Computed values

[r2SCAN+U] MnV₃(PO₄)₄ (space group #6): nearest-neighbour P–O distance = 1.49 Å, nearest-neighbour V–O distance = 1.91 Å, nearest-neighbour Mn–O distance = 1.98 Å
[DFT-r2SCAN] Mg5Zn3In3 (space group P1): DOS(EF) = 0.34 per eV per atom
[DFT-r2SCAN] LaNiCu₂Zn (space group #44): reflectance at 450 nm = 58 %, reflectance at 550 nm = 59 %, reflectance at 633 nm = 60 %, reflectance at 650 nm = 61 %
[DFT-r2SCAN] Sr₂Rh₄Ga₃Sn (space group #115): single-crystal elastic constant C11 = 146 GPa, single-crystal elastic constant C12 = 67.5 GPa, single-crystal elastic constant C13 = 88.9 GPa, single-crystal elastic constant C33 = 136 GPa, single-crystal elastic constant C44 = 31.3 GPa, single-crystal elastic constant C66 = 37.0 GPa